When H interstitial in low-density amorphous InGaZnO4 (5.24 g/cm³) (168-atom sample no. 1) is calculated with HISS + transition-state theory with r²SCAN prefactors (remark: a learned potential made the glass; the activation energy is too high, to judge by measurements), the common logarithm of the defect's diffusion coefficient in cm² s⁻¹, charge state +1, 100 °C is -17.4, the common logarithm of the defect's diffusion coefficient in cm² s⁻¹, charge state +1, 200 °C is -13.7, the common logarithm of the defect's diffusion coefficient in cm² s⁻¹, charge state +1, 300 °C is -11.4 and the common logarithm of the defect's diffusion coefficient in cm² s⁻¹, charge state +1, 400 °C is -9.8.